Simulation summary

MgZn3Se4 in No. 215, Si_Mg, ordered phase of the alloy
functional: DD-RSH-CAM
d_min(Si–Se), q = +2: 2.29 Å
distance of the Si atom from the lattice site, charge +2: 0.02 Å
d_min(Si–Se), q = 0: 2.42 Å
distance of the Si atom from the lattice site, charge 0: 1.54 Å

B1 lead monoselenide, Si_i
functional: r²SCAN+rVV10
d_min(Si–Se), q = +4: 2.28 Å
d_min(Si–Se), q = +2: 2.30 Å